Simulation summary

Q: What does harmonic transition-state theory on RPBE//rev-vdW-DF2 give for the decomposition of CH3CH2OH* to CH2CH2OH* + H* on the (0001) surface of ruthenium precovered with ethylbenzene at 1.3 molecules per square nanometer (1.59 nm² cell, PhEt: ethylbenzene) (remark: the reactant is unbound in this method, so this means little)?
A: The log10 k_f(200 °C) in s⁻¹ is -0.8, the log10 k_f(300 °C) in s⁻¹ is 1.5 and the log10 k_f(400 °C) in s⁻¹ is 3.1.

Task: estimate the harmonic transition-state theory on RPBE//rev-vdW-DF2 result for the surface reaction CH2C(O)O_ads → CHC(O)O_ads + H_ads on single-crystal Mo(110).
Answer: log10 k_f(200 °C) in s⁻¹ 5.1, log10 k_f(300 °C) in s⁻¹ 6.7, log10 k_f(400 °C) in s⁻¹ 7.8 and log10 of the site-normalized backward rate constant in s⁻¹ at unit coverages, 300 °C 3.7